Computed values

According to transition-state theory on optB88-vdW//r²SCAN+rVV10, the reaction HfCp(NMe2)3 → C11H22HfN3* + H* (by C-H scission; HfCp(NMe2)3 = (cyclopentadienyl)tris(dimethylamido)hafnium) at a full inhibitor layer of aniline (bound by aniline → C6H6N* + ½ H2; 2.7 per nm²) on clean tungsten (110) surface (1.48 nm² supercell, gas pressure 10 Pa) (remark: not checked against measurements; with estimated vibrations) has an Arrhenius activation energy of the surface reaction starting from the adsorbed state at 250 °C of 1.19 eV, a base-10 logarithm of the unimolecular rate constant from the adsorbed state in s⁻¹ at 250 °C of -3.2 and a log10 of the reactive uptake coefficient at 250 °C of -12.6.
According to r²SCAN+rVV10, the reaction Co(CO)3(NO) → Co(CO)3* + NO* at a full inhibitor layer of butanethiol (bound by BuSH → C4H9S* + ½ H2; 5.6 per nm²) on TiN(100) (clean surface) (1.78 nm² supercell) (remark: other bonds change too; the inhibitors move aside, over an unknown barrier; the reference layer relaxed to a lower form) has a d(Co–N) of the reacting pair at the TS of 2.94 Å and a d(N–Ti) of the reacting pair at the TS of 1.91 Å.
According to transition-state theory on ωB97M-V//r²SCAN+rVV10, the reaction Ru(tmm)(CO)3 → RuC7H6O3* (in which the surface's O-H bond parts; Ru(tmm)(CO)3 = tricarbonyl(trimethylenemethane)ruthenium) at a full inhibitor layer of (dimethylamino)trimethylsilane (bound by SiMe3(NMe2) + H* → SiC3H9* + C2H7N; 3.1 per nm²) on hydroxylated ($\bar{1}$11) surface of monoclinic HfO$_2$ with terminal and bridging OH coverages of 2.3 and 2.3 nm⁻², respectively (1.31 nm² supercell, gas pressure 10 Pa) (remark: not checked against measurements; a higher saddle may lie on the way; other bonds change too; the product can fall back, so it assumes a further step that takes 1 s; with estimated vibrations) has a log10 of the site-normalised net rate (s⁻¹) at 150 °C, parallel reactions not considered of -47.2, a log10 of the site-normalised net rate (s⁻¹) at 250 °C, parallel reactions not considered of -41.1 and a log10 of the site-normalised net rate (s⁻¹) at 350 °C, parallel reactions not considered of -36.9.
According to transition-state theory on optB88-vdW//r²SCAN+rVV10, HfCl4 adsorbed on a full inhibitor layer of 1,2-ethanedithiol (bound by ethanedithiol → C2H5S2* + ½ H2; 6.1 per nm²), less one molecule per cell, on clean copper (111) surface (1.48 nm² supercell, gas pressure 10 Pa) (remark: not checked against measurements; the reference layer relaxed to a lower form; with estimated vibrations) has a base-10 logarithm of the equilibrium fractional coverage of the intact adsorbate at 250 °C, without reactions of -1.2.
According to transition-state theory on rev-vdW-DF2//r²SCAN+rVV10, H2O adsorbed on a full inhibitor layer of benzenethiol (bound by PhSH → C6H5S* + ½ H2; 1.9 per nm²) on clean ruthenium (0001) surface (1.57 nm² supercell, gas pressure 10 Pa) (remark: r2SCAN+rVV10 missed its lab check on layers' densities and losses) has a base-10 logarithm of the equilibrium fractional coverage of the intact adsorbate at 250 °C, without reactions of -7.5.
According to transition-state theory on ωB97M-V//r²SCAN+rVV10, the reaction O-H* + Hf(MeCp)2Me(OMe) → O-Hf(MeCp)2Me* + MeOH (Hf(MeCp)2Me(OMe) = methoxo(methyl)bis(methylcyclopentadienyl)hafnium) on dried amorphous SiO2, with strained, exposed Si and 1.4 free OH per nm² (1.45 nm² cell, gas at 10 Pa) (remark: r2SCAN+rVV10 missed its lab check on sticking probabilities; one patch of a glass that a learned potential made; the slab has a lower form; with estimated vibrations) has a log10 of the site-normalised net rate (s⁻¹) at 150 °C, parallel reactions not considered of -6.4, a log10 of the site-normalised net rate (s⁻¹) at 250 °C, parallel reactions not considered of -2.7, a log10 of the site-normalised net rate (s⁻¹) at 350 °C, parallel reactions not considered of -0.4 and a log10 of the site-normalised net rate (s⁻¹) at 450 °C, parallel reactions not considered of -0.7.